| formula | system | functional | remark | result |
|---|---|---|---|---|
| PH3 on a fluorinated monoclinic HfO2(001) slab with 7.6 F in bridging sites per nm² | non-dissociative adsorption, θ = 0.95 nm⁻² | r²SCAN+rVV10 | not checked against measurements; one of several forms of this termination; the surface is metastable, as it has a lower form | energy of adsorption, negative when adsorption is favorable -0.87 eV |
| adsorbed OH on an isolated S-deficient MoS2 monolayer, one out of every 16 upper-face S atoms being absent | non-dissociative adsorption, θ = 0.72 nm⁻² | r²SCAN+rVV10 | not checked against measurements | energy of adsorption, negative when adsorption is favorable -3.86 eV |
| thiophene adsorbed on amorphous SiO2 with 2.1 OSiMe3 and 2.1 OH per nm² | coverage 0.69 per nm², intact | r²SCAN+rVV10 | not checked against measurements; one small patch, and a learned potential made the glass; the surface is metastable, as it has a lower form | energy of adsorption, negative when adsorption is favorable -0.49 eV |
| Al(CH3CH(CH3)O)(N(CH3)2)2 adsorbed on Al-terminated Al3Ti(110) | - | rev-vdW-DF2 | this method missed its lab check | E_ad (negative = bound) -3.02 eV; E_form (ref. Al(s), CH4(g), H2O(g), NH3(g), H2(g)) 1.66 eV |
| MgCp2 adsorbed on bare cubic TaN(100), distorted | non-dissociative adsorption, θ = 0.65 nm⁻² | r²SCAN+rVV10 | this method missed its lab check; partly dissociated, with a bond stretched by over 18%; the thin slab distorts; the surface is metastable, as it has a lower form | energy of adsorption, negative when adsorption is favorable -1.59 eV |
| SiH(NMe2)3 adsorbed on β-Si3N4(0001) with 6.0 OH and 6.0 NH per nm² | non-dissociative adsorption, θ = 0.67 nm⁻² | RPBE-D3//r²SCAN+rVV10 | not checked against measurements; the surface is metastable, as it has a lower form | energy of adsorption, negative when adsorption is favorable -0.86 eV |
| CHF3 adsorbed on bare Cu2O(111) | coverage 0.81 per nm², intact | ωB97M-V//r²SCAN+rVV10 | not checked against measurements; the surface is metastable, as it has a lower form | energy of adsorption, negative when adsorption is favorable -0.39 eV |
| SiH3F adsorbed on Si-terminated NbSi2(10-12) | - | r²SCAN+rVV10//rev-vdW-DF2 | the same calculation in rev-vdW-DF2 missed its lab check; some starts fell apart, so it may be short-lived | E_ad (negative = bound) -1.09 eV; formation energy w.r.t. HF(g) + SiH4(g) + H2(g) -2.24 eV |